At the DD-r²SCAN level, a Rh-on-Hf substitution in m-hafnium oxide (spin state with total moment 2 μB for defect charge +1 and 1 μB for defect charge 0) (remark: the spin is unsure; the host also self-traps holes; such values missed their lab check) shows a vertical emission energy if radiative (hole capture at charge 0) of 0.47 eV and a vertical photoionization energy (hole release from charge +1) of 2.14 eV.